Simulation summary

Pd5GaSb [P4/mmm], 121Sb Mössbauer spectrum by DFT-r2SCAN → isomer shift against InSb (Sb) 1.97 mm/s, quadrupole coupling (Sb) 3.27 mm/s, field gradient Vzz (Sb) -7.46 ×10²¹ V/m², field gradient's asymmetry (Sb) 0.00
HfLiCs₂Sb₂ [Ibam], 121Sb Mössbauer spectrum by r²SCAN+rVV10 → isomer shift against InSb (Sb) 1.30 mm/s, quadrupole coupling (Sb) -5.37 mm/s, field gradient Vzz (Sb) 12.2 ×10²¹ V/m², field gradient's asymmetry (Sb) 0.26
HfTl₂Sb₂O₆ [C2/m], 121Sb Mössbauer spectrum by r²SCAN+rVV10 → isomer shift against InSb (Sb) -0.74 mm/s, quadrupole coupling (Sb) 12.15 mm/s, field gradient Vzz (Sb) -27.7 ×10²¹ V/m², field gradient's asymmetry (Sb) 0.18
α-silver antimony sulfide [C2/c], 121Sb Mössbauer spectrum by DFT-r2SCAN → isomer shift against InSb (Sb) -4.81 mm/s, quadrupole coupling (Sb) 10.44 mm/s, field gradient Vzz (Sb) -23.8 ×10²¹ V/m², field gradient's asymmetry (Sb) 0.30